PBE+D3(BJ) gives ZnSiN₂ (#187) (under 6 GPa pressure) an electronic density of states near the Fermi level (within about 0.2 eV) of 0.259 states/eV per atom and an average band velocity magnitude at EF of 5.244 10⁵ m/s. PBEsol predicts that SnPb2Si3Ge6 (P31m) (-2.4% biaxial strain in the (0001) plane) has an atomic volume of 24.6 A^3/atom. PBE0@PBE predicts that a sheet of BiInSe2Te (+1% biaxial strain in its plane) has a calculated energy band gap of 2.13 eV. PBE+D3(BJ) predicts that CdI2-type PtO₂ has a lowest zone-center optical phonon frequency (negative if imaginary) of 499.5 cm⁻¹ and a one-third of the trace of the high-frequency dielectric tensor of 8.566. r2SCAN gives CoPd₃ (#194) (under 4 GPa pressure) an electronic density of states near the Fermi level (within about 0.2 eV) of 1.027 states/eV per atom, a spin polarisation in the vicinity of the Fermi level of -74.37 % and a largest on-site spin moment of 2.264 Bohr magnetons. In experiments on CoPd3 (phase not stated) at ambient pressure, the ordered moment is 2 μB (for Co, neutron diffraction). r2SCAN predicts that Ge2SeTe (Cm) has an atomic volume of 25.8 A^3/atom. PBE gives Co₃ZnC (#221) a formation energy of -0.04 eV per atom. PBEsol gives Fe₃Al (#225) an a-axis lattice constant of 5.662 angstrom, a mass per unit volume of 7.120 g/cc and an average nearest-neighbour interatomic distance of 2.452 angstrom. Measurements on it find a = 5.78 Å (DO3, quoted for 25-35 at.% Al) and a density of 6.72 g/cm³ (DO3, listed for Cr-containing Fe3Al (about 5% Cr, minor Mo, Nb, Zr, B)). PBE+U+D3(BJ)-ATM gives BaSc₂TiO₆ (#155) (remark: without LO-TO splitting) an ω_max(Γ) of 743 cm⁻¹. PBEsol gives ordered Ga₀.₅Al₀.₅Sb₀.₂₅P₀.₂₅As₀.₅ (#39) (-1.5% biaxial strain parallel to (010)) an atomic volume of 23.1 A^3/atom. PBE+U predicts that K₂NaCr₈O₁₇ (#8) has a magnetic moment of 0.61 μ_B/atom. PBE predicts that GeSi5N8 (Pm) (+0.8% uniaxial strain along [100]) has a ΔE vs. the undeformed cell of 0.569 meV atom⁻¹ and an applied uniaxial stress (σ > 0 for tension) of 2.222 GPa.